We ran HSE03 on AlCo2Fe2 in R-3m and found that its calculated band gap is 0.00 eV.
We ran MS-B86bl on AlNiRu in P3m1 (with the lattice vectors of CoNiAl) and found that its density of states within about 0.2 eV of the Fermi level is 1.006 states/eV per atom.
When α-Ta2C in P-3m1 (+3.38% shear strain between [1-100] and [0001]) is calculated with MS2, the mean Fermi velocity is 4.264 10⁵ m/s.
We ran DFT (r2SCAN) on Y4Au2InGa in R-3m and found that its calculated band gap is 0.00 eV.